According to HSE06 on r²SCAN geometries, a Ga atom (bonded to 4 O; 3.68 Å from the defect) at an O vacancy holding two H (charge 0; as two H on metals; the missing O was bonded to 2 Ga and 1 Zn; nearest metals Ga at 1.8 Å, Zn at 1.9 Å, Ga at 2.2 Å, Zn at 3.2 Å and Ga at 3.2 Å) in Ga-Zn-O in the amorphous phase (Ga:Zn at. ratio 1:1) (remark: such values missed their lab check; a learned potential made the glass) has a C_Q (e²qQ/h) of ⁷¹Ga of 18.4 MHz.
At the DD-RSH-CAM level, Ce_Si in α-silicon nitride (space group P31c) (Wyckoff 6c, CN = 4 (N), d_avg = 1.74 Å) (remark: not checked against measurements) shows a ZPL for capture of a valence-band hole (initial charge state -1) of 3.86 eV, a relaxation energy E_rel (hole capture, initial charge -1) of 2.00 eV, a peak emission energy Eem for hole capture at charge -1 (if radiative) of 1.86 eV and an emission FWHM at 300 K for hole capture in charge state -1 of 0.86 eV.
At the optB88-vdW//r²SCAN+rVV10 level, (cyclopentadienyl)tris(dimethylamido)hafnium adsorbed on a full inhibitor layer of diethyl sulfide (bound by Et2S → C4H9S* + ½ H2; 2.7 per nm²), less one molecule per cell, on clean Cu(111) (in-plane cell area 1.48 nm²) (remark: not checked against measurements) shows an adsorption energy for molecular (undissociated) adsorption, negative if favorable of -1.17 eV.
According to transition-state theory on optB88-vdW//r²SCAN+rVV10, the reaction HfCp(NMe2)3 → C11H22HfN3* + H* (by C-H scission; HfCp(NMe2)3 = (cyclopentadienyl)tris(dimethylamido)hafnium) at a full inhibitor layer of isopropanol (bound by iPrOH → C3H7O* + ½ H2; 3.8 per nm²) on clean Ru(0001) (in-plane cell area 1.57 nm², pressure of the gas 10 Pa) (remark: not checked against measurements; assumes that the H is carried off; the inhibitors move aside, over an unknown barrier; with estimated vibrations) has a log10(r_net / s⁻¹) per site at 150 °C, competing reactions neglected of -13.2, a log10(r_net / s⁻¹) per site at 250 °C, competing reactions neglected of -12.0 and a log10(r_net / s⁻¹) per site at 350 °C, competing reactions neglected of -11.1.
At the transition-state theory on HSE06-D3(BJ)//r²SCAN+rVV10 level, the reaction Ge2H6(g) + H* → GeH3* + GeH4(g) (exchange with a surface group; the molecule's Ge atom gives one of its own H atoms to the leaving group, and takes the surface's) at a surface Si atom on hydrogen-terminated Si(001)-2×1 surface (in-plane supercell area 2.36 nm²) (remark: not checked against measurements; a lower path may exist) shows a log rate (base 10, s⁻¹ per free site) with the gas at 1 Torr as the initial state, at 400 °C of -7.7, a log rate (base 10, s⁻¹ per free site) with the gas at 1 Torr as the initial state, at 600 °C of -5.2, a log rate (base 10, s⁻¹ per free site) with the gas at 1 Torr as the initial state, at 800 °C of -3.6, a log rate (base 10, s⁻¹ per free site) with the gas at 1 Torr as the initial state, at 1000 °C of -2.5, a log10(k/s⁻¹) from the adsorbed state at 400 °C of -0.4 and a log10(k/s⁻¹) from the adsorbed state at 600 °C of 2.8.
At the PBEsol (partly with r²SCAN force constants) + T-matrix and Boltzmann transport level, Hᵢ in cubic aluminum arsenide (charge state +1, free-carrier scattering neglected) (remark: the same calculation in r2SCAN missed its lab check on dopants that give free carriers; the defect's scattering is probably a little low; rough, as an atom is too loosely held to be harmonic) shows a κ_lat(300 K) at a defect concentration of 1×10¹⁷ cm⁻³ of 69.4 W m⁻¹ K⁻¹, a kL (300 K, defect conc. 1e18 cm⁻³) of 64.3 W m⁻¹ K⁻¹, a κL at 300 K with 1 × 10¹⁹ defects/cm³ of 48.5 W m⁻¹ K⁻¹, a κL at 300 K with 1 × 10²⁰ defects/cm³ of 20.6 W m⁻¹ K⁻¹ and a κL at 300 K with 1 × 10²¹ defects/cm³ of 4.48 W m⁻¹ K⁻¹.
According to RPBE//rev-vdW-DF2, the reaction C2H4* → 2 CH2* on N-terminated ε-TaN(10-11) has an activation barrier relative to the adsorbed reactant of 1.67 eV and an apparent activation barrier, referenced to the gas-phase reactant of 0.37 eV.
At the r2SCAN level, amorphous indium zinc oxide (In:Zn = 1:2 in atomic ratio) with interstitial hydrogen (Δμ = 0 relative to ½H₂, EF = CBM, sample 2 with 156 atoms) (remark: a learned potential made the glass; the activation energy is too high, to judge by measurements; corrected for the glass's own relaxation) shows a formation plus migration energy for long-range diffusion, from the lowest-energy site, charge state +1 of -0.22 eV.
At the PBEsol level, wurtzite AlN alloyed with Mg and Ta at 16.7% and 8.33% of the cation sites, respectively ((0001) film with εxx = εyy = +3% in the film plane, one Al₃₆Mg₈Ta₄N₄₈ SQS supercell, all dipoles reversed together via the layered hexagonal structure) (remark: not checked against measurements) shows a ferroelectric switching barrier of 94.9 meV per formula unit, an E_reversed − E_initial (dopants fixed in place) of 5.8 meV per formula unit and a half the switched polarization along c of 108.3 μC/cm².
At the r²SCAN-D4//PBE0-D3(BJ) level, the gas-phase reaction Pt(CH3)3Cp → Pt(cyclo[CCHCHCHCH])(CH3)2 + CH4 (remark: not checked against measurements) shows a reaction enthalpy ΔrH at T = 298 K of 144.3 kJ/mol.
According to r²SCAN with HSE06 band edges, C on Ge's site in zinc-blende GeSi (space group F-43m) has a sole stable charge state of 0.00 e.
At the r²SCAN on r²SCAN+rVV10 geometries level, a Hf atom (bonded to 4 O, and to O of the surface) of intact adsorbed Hf(OEt)4 on OH-terminated α-cristobalite SiO₂(101) bearing 4.9 single Si–OH groups per square nanometer (coverage 0.61 × 10¹⁴ cm⁻²) (remark: at best metastable, as a reacted form is lower) shows a Bader effective charge of hafnium in the ground state of 2.57 e, a Bader charge of Hf with the core hole (hole charge included) of 2.71 e and an extra electrons in the adsorbate's Bader volumes with the core hole relative to the ground state (overestimate of charge transfer) of 0.11.
At the DD-PBE0 level, interstitial H in amorphous In-Ga-Zn-O with an In:Ga:Zn atomic ratio of 2:3:1 (remark: a learned potential made the glass; not checked against measurements; in r2SCAN it would probably ionise first at some sites) shows a spread (1σ) over sites in the smallest single-hop diffusion barrier of H among the cations, charge state -1 of 0.37 eV.
At the ωB97X-D3(BJ) level, gaseous SiCl2(SMe) (name: dichloro(methanethiolato)silicon) shows a Si partial atomic charge (Hirshfeld) of 0.24 e, a minimum Hirshfeld atomic charge q(Cl) of -0.12 e, a most positive stockholder (Hirshfeld) charge of any Cl atom of -0.11 e, a Hirshfeld charge on the methanethiolato ligand of -0.02 e, an unpaired spin population on silicon from Hirshfeld analysis of 0.63 and a lowest Hirshfeld spin population among the chlorine atoms of 0.09.
At the PBE0-D3(BJ)//ωB97X-D3(BJ) level, gas-phase TaF₅⁺ production via e⁻ + TaF₅(CO) → TaF₅⁺ + CO + 2e⁻ (remark: not checked against measurements) shows a thermochemical threshold Eth(0 K) of 13.65 eV.
According to LAK on r²SCAN geometries, an In atom (bonded to 6 O; 3.91 Å from the defect) at an O vacancy (charge 0; the missing O was bonded to 2 In and 1 Zn; nearest metals In at 1.7 Å, Zn at 1.7 Å, In at 1.8 Å, Zn at 3.4 Å and Zn at 3.5 Å) in In-Zn-O in the amorphous phase (In:Zn at. ratio 1:1) (remark: such values missed their lab check, which had only other elements; a learned potential made the glass) has a ¹¹⁵In nuclear quadrupole coupling constant (C_Q) of -157 MHz.
According to r²SCAN-D4//ωB97X-D3(BJ), B(SiH₃)Cl₂(g) dissociating to BCl₂(g) and SiH₃(g) (remark: not checked against measurements) has a bond strength (BDE, 0 K) of 3.35 eV.
At the r²SCAN+rVV10 level, polar orthorhombic (Pca21) Hf0.5Zr0.5O2 with Ga on 6.25% of the cation sites and compensating vacancies on 1.56% of the O sites ((001) film at +2% biaxial strain, one quasi-random Hf15Zr15Ga2O63 cell, uniform polarization reversal with oxygen crossing the cation planes, through Pbcm) (remark: not checked against measurements) shows a ferroelectric switching barrier of 162.1 meV per formula unit, an E_reversed − E_initial (dopants fixed in place) of 5.9 meV per formula unit and a half the switched polarization along c of 74.3 μC/cm².
According to ωB97M-V//ωB97X-D3(BJ), loss of Cl⁻ from gaseous RuCl₂(OH)⁻ to give RuCl(OH) (remark: not checked against measurements) has a dissociation energy at 0 K of 2.10 eV.
According to r2SCAN, WSi2 (space group I4/mmm) (C11b structure, under a constant hydrostatic tension of 2 GPa) has a lattice parameter a of 3.221 Å and a unit-cell edge length c of 7.819 Å. As measured, WSi2 (tetragonal, I4/mmm) at ambient pressure has a = 3.212, c = 7.88 Å.
At the r²SCAN+rVV10//rev-vdW-DF2 level, the reaction NH3* → NH2* + H* on Rh(111) precovered with 6.0 NH per nm² (1.01 nm² cell) (remark: the same calculation in rev-vdW-DF2 missed its lab check on clean surfaces' barriers; the slab's lower magnetic state isn't used) shows an activation barrier relative to the adsorbed reactant of 1.29 eV, a reverse activation energy relative to the separately adsorbed products of 1.11 eV, an apparent activation barrier, referenced to the gas-phase reactant of 0.44 eV and a coverage-induced shift of the transition-state energy from its clean-surface value, both relative to the gas phase of 0.32 eV.
According to HSE06 on r²SCAN geometries, a Zn atom (bonded to 4 O; to 5 O without the defect; 2.57 Å from the defect) at an O vacancy (charge +2; the missing O was bonded to 2 Ga and 2 Zn; nearest metals Ga at 1.8 Å, Zn at 2.3 Å, Zn at 2.6 Å, Ga at 2.6 Å and Zn at 3.0 Å) in Ga-Zn-O in the amorphous phase (Ga:Zn at. ratio 2:1) (remark: such values missed their lab check; a learned potential made the glass; includes a lasting rearrangement of the glass) has a ⁶⁷Zn quadrupole coupling constant (C_Q) of 23.6 MHz.
According to r2SCAN, As on O's site in alpha-Ga2O3 (space group R-3c) has a net atomic charge of As from Bader analysis, defect charge state +5 of 1.73 e, a net atomic charge of As from Bader analysis, defect charge state +4 of 1.22 e, a net atomic charge of As from Bader analysis, defect charge state +3 of 0.73 e, a net atomic charge of As from Bader analysis, defect charge state +1 of -0.05 e and a net atomic charge of As from Bader analysis, defect charge state -1 of -0.83 e.
According to ωB97M-V//ωB97X-D3(BJ), gaseous HfCpF2 (name: (cyclopentadienyl)difluorohafnium) (remark: not checked against measurements) has a VIE of 6.81 eV, an adiabatic ionization energy (AIE) of 6.69 eV, a vertical EA of 0.39 eV, an EA_adiab of 0.47 eV and a negative-ion vertical detachment energy of 0.51 eV.